* NbRhCu (I4mm): HSE06 calculated band gap E_g 0.00 eV
* PdSn2 (I4/mcm): PBEsol crystallographic density D_x 9.242 g/cm^3, nearest-neighbor distance averaged over all atoms 2.848 Å, length of lattice vector a 6.558 Å, unit-cell parameter c 5.746 Å, ⟨d_NN⟩ (Pd site, 10-fold coordination) 2.853 Å
* EuNi2Si2 (I4/mmm): MACE-MPA-0 (machine-learned potential) average volume per atom 16.0 Å³ per atom
* TiWRu₂ (Cmcm): HSE06 formation enthalpy -0.40 eV/atom
* NbMoCu6 (P4/mmm): HSE06 lowest zone-center optical phonon frequency (negative if imaginary) 49.25 1/cm
* InGa3Sb2 (P-3m1): r2SCAN crystallographic density D_x 6.524 g/cm^3, nearest-neighbor distance averaged over all atoms 2.939 Å, length of lattice vector a 4.974 Å, unit-cell parameter c 6.742 Å, average distance from In to its 11 nearest neighbors 3.420 Å, average distance from Ga to its 11 nearest neighbors 3.208 Å
* SrSn₄ (I4/mmm): HSE06 formation enthalpy -0.20 eV/atom
* hcp metallic silver (P6₃/mmc), shear strain of +2.25% between the [0001] and [112̄0] directions: LDA average DOS within approximately ±0.2 eV of the Fermi level 0.276 states/eV per atom, Fermi velocity averaged over the Fermi surface 13.30 10⁵ m/s, strain-induced change in total energy 0.158 meV atom⁻¹, shearing stress (τ) 0.446 GPa
* CsMgBeI₅ (P1): PET-MAD-S 1.6 (machine-learned potential) bulk modulus 8 GPa
* Ag₆AsPS₈ (Pm): r²SCAN+D4 average volume per atom 21.4 Å³ per atom
* Cs₃TlF₄ (R3m), biaxially strained by -1% in the (0001) plane: RS-DDH calculated minimum direct band gap 7.487 eV
* CdSb₂ (P4₃2₁2): PBEsol (remark: doubtful) zero-frequency electronic refractive index (directional average) 3.841